Calculated properties

* Rh(acac)(cod) adsorbed on Rh(211) precovered with 7.9 O per nm², 1.78 nm² cell, acac: acetylacetonate, cod: 1,5-cyclooctadiene: rev-vdW-DF2 (remark: the surface itself rearranges) smallest bond length between C of the adsorbate and Rh of the surface 2.25 Å, longest intra-adsorbate C-C bond length 1.54 Å, Rh-O bond length of the adsorbed species 2.07 Å, maximum C–O bond distance in the adsorbate 1.27 Å, maximum Rh–C bond distance in the adsorbate 2.15 Å